SnNa2Cs2Se4 (Ibam, orthorhombic); GGA-PBE; net magnetic moment μ 0.0 μB/atom
Ba3Sn2O9H4 (P-1, triclinic); r2SCAN+rVV10; net magnetic moment μ 0.0 μB/atom
MnRh2Si (Pmma, orthorhombic); r²SCAN; net magnetic moment μ 0.0 μB/atom
TiLi2N2 (P-3m1, trigonal); r²SCAN; net magnetic moment μ 0.0 μB/atom
Ir2PbS4 (Fd-3m, cubic); r²SCAN; net magnetic moment μ 0.0 μB/atom
Li4MgCo3O8 (R-3m); r2SCAN+U; net magnetic moment μ 0.0 μB/atom
Be4ZnS5 (I-4, tetragonal); r²SCAN; net magnetic moment μ 0.0 μB/atom
CrBaS2 (Cmcm, orthorhombic); GGA-PBE; net magnetic moment μ 0.0 μB/atom
HfGeTe (P4/nmm, tetragonal); r2SCAN+rVV10; net magnetic moment μ 0.0 μB/atom
Cu2In2TiS4 (P42/mcm); r2SCAN+rVV10; net magnetic moment μ 0.0 μB/atom
ZnCuNaS2 (P3m1, trigonal); r²SCAN; net magnetic moment μ 0.0 μB/atom
elpasolite BiNaCs2Br6; r2SCAN+rVV10; net magnetic moment μ 0.0 μB/atom
EuPdGa (Pnma); r²SCAN; net magnetic moment μ 0.0 μB/atom
TcKF5 (C2/c, monoclinic); r2SCAN+rVV10; net magnetic moment μ 0.0 μB/atom
BiMn2Sb (P-6m2, hexagonal); r²SCAN; net magnetic moment μ 1.9 μB/atom
FeAl2O3(AsO4) (Cm); r2SCAN+U; net magnetic moment μ 0.0 μB/atom
CuLuOTe (P4/nmm, tetragonal); r2SCAN+rVV10; net magnetic moment μ 0.0 μB/atom
AlAu4 (P4/m, tetragonal); r²SCAN; net magnetic moment μ 0.0 μB/atom
Th3ON2Te3 (P-4m2, tetragonal); r2SCAN+rVV10; net magnetic moment μ 0.0 μB/atom
SnSbAsTe (P21/m, monoclinic); optB86b-vdW; net magnetic moment μ 0.0 μB/atom
Ti2BiNaO6 (R3, rhombohedral); HSE; net magnetic moment μ 0.0 μB/atom
CoFeTi2Sb2 (P-4m2, tetragonal); GGA-PBE; net magnetic moment μ 0.2 μB/atom
Fe4NbSi2 (P42/mnm, tetragonal); r²SCAN; net magnetic moment μ 1.3 μB/atom
PtNiCo4 (P21/m, monoclinic); r²SCAN; net magnetic moment μ 1.4 μB/atom